TaGe (#198) by MS-B86bl (remark: doubtful: it includes the strain energy of another functional's geometry) → energy of formation -0.35 eV per atom
LaRu2GeP (I4mm) by r2SCAN meta-GGA → energy of formation -0.98 eV per atom
Ni5CoRh4 (#12) by AM05 (remark: doubtful: it includes the strain energy of another functional's geometry) → energy of formation 0.08 eV per atom
W2V2S5Se3 (P3m1) by MS-PBEl (remark: doubtful: it includes the strain energy of another functional's geometry) → energy of formation -0.69 eV per atom
Ti2Hf7Ni9 (#8) by r2SCAN meta-GGA → energy of formation -0.40 eV per atom
In3Te (#62) by HSE06 hybrid DFT (remark: doubtful: it includes the strain energy of another functional's geometry) → energy of formation -0.13 eV per atom
In6AsP5 (#157) by r2SCAN meta-GGA → energy of formation -0.37 eV per atom
SrInSn4 (Immm) by MS-PBEl (remark: doubtful: it includes the strain energy of another functional's geometry) → energy of formation -0.30 eV per atom
Al4Ag5 (#139) by PET-OMat-S (machine-learned potential) → energy of formation -0.05 eV per atom
MgCuSTe (Cc) by TM (remark: doubtful: it includes the strain energy of another functional's geometry) → energy of formation -0.50 eV per atom
La2Sr (#139) by MACE-MPA-0 (machine-learned potential) → energy of formation 0.07 eV per atom
ordered Hf0.5Zr0.25Ti0.25Se2 (#10), sheet, layer number N = 1 by r²SCAN+D3(BJ) → energy of formation -1.40 eV per atom
ZnNi6Hf (#187) by r2SCAN meta-GGA → energy of formation -0.22 eV per atom
CdPb4S5 (#71) by vdW-DF3-opt1 (remark: doubtful: it includes the strain energy of another functional's geometry) → energy of formation -0.65 eV per atom
PdCo2Se4 (#12) by PET-OMat-S (machine-learned potential) → energy of formation -0.29 eV per atom
strontium carbonate (SrCO3) (#40) by r2SCAN meta-GGA → energy of formation -2.41 eV per atom [experimental value: SrCO3 (strontianite, Pnma): formation enthalpy = -1218 kJ/mol (298 K)]
W3Ta2NbPt6 (C2/m) by DFT (PBEsol) → energy of formation -0.45 eV per atom
Ca3SiO4Br2 (#2) by PBEsol+D3 (remark: doubtful: it includes the strain energy of another functional's geometry) → energy of formation -2.99 eV per atom
MgPd6Zn5 (Cmmm) by r²SCAN+D3(BJ) → energy of formation -0.63 eV per atom
Pt2AuCu (R-3m) by PET-OMAD-S (machine-learned potential) → energy of formation -0.06 eV per atom
Nb2Co2GaSb (I-42d) by DFT-LDA (remark: doubtful: it includes the strain energy of another functional's geometry) → energy of formation -0.46 eV per atom
Cs2MgFeH6 (P-3m1) by DFT-LDA → energy of formation -0.42 eV per atom
PbGeTeO6 (#149) by N12 (remark: doubtful: it includes the strain energy of another functional's geometry) → energy of formation -1.37 eV per atom
WDyB4 (#55) by MACE-MPA-0 (machine-learned potential) → energy of formation -0.61 eV per atom
Zr3MoRu2Si3 (Amm2) by DFT (PBEsol) → energy of formation -0.92 eV per atom
ordered Al1.5In0.5O3 (#8) by r2SCAN meta-GGA → energy of formation -2.92 eV per atom
AlPtW5Ti (#25) by r2SCAN meta-GGA → energy of formation -0.13 eV per atom
Ti3Au3Zn3AlGa2 (P-1) by HSE06 hybrid DFT → energy of formation -0.36 eV per atom
Sb2STe2 (#166) by TM (remark: doubtful: it includes the strain energy of another functional's geometry) → energy of formation -0.21 eV per atom
AlYGeO5 (#55) by BLYP (remark: doubtful: it includes the strain energy of another functional's geometry) → energy of formation -2.86 eV per atom
Ru2SrO6 (#162) by DFT-LDA (remark: doubtful: it includes the strain energy of another functional's geometry) → energy of formation -1.87 eV per atom
ZnAgTe2 (#122) by PET-OMat-S (machine-learned potential) → energy of formation -0.20 eV per atom